Computed values

| crystal | symmetry | case | theory | remark | result |
|---|---|---|---|---|---|
| Ni1 Pt1 Si2 | No. 31 | (010) facet, 5.4 Å film | PW91 | - | density of states within about 0.2 eV of the Fermi level 0.636 states/eV per atom |
| Ge1 Tl1 Y1 | No. 63 | - | revPBE | - | density of states within about 0.2 eV of the Fermi level 0.498 states/eV per atom |
| ordered Hf0.5ZrTi0.5N | No. 38 | (010) facet, 3.8 Å film | optB88-vdW | - | density of states within about 0.2 eV of the Fermi level 0.901 states/eV per atom |
| δ-HfN | - | - | PBE | - | density of states within about 0.2 eV of the Fermi level 0.299 states/eV per atom; mean Fermi velocity 11.00 10⁵ m/s |
| Ba1 Cu1 F1 Sb1 | No. 129 | - | PBE | - | density of states within about 0.2 eV of the Fermi level 0.361 states/eV per atom |
| Mn2 Ni1 Pd1 | - | thin (110)-oriented layer, about 8 Å thick (on the ordered crystal's own axes), with Cr for the outermost Mn | PBEsol | - | density of states within about 0.2 eV of the Fermi level 1.234 states/eV per atom; spin polarisation near the Fermi level 35.36 %; largest spin moment on one atom 3.391 μB |
| Ag2 Ga1 Sn1 | No. 187 | (11-20) facet, 9.7 Å film | PBEsol | doubtful | density of states within about 0.2 eV of the Fermi level 0.357 states/eV per atom |
| WC-type TaC | - | (11-20) facet, 7.6 Å film | PBEsol | doubtful | density of states within about 0.2 eV of the Fermi level 0.364 states/eV per atom |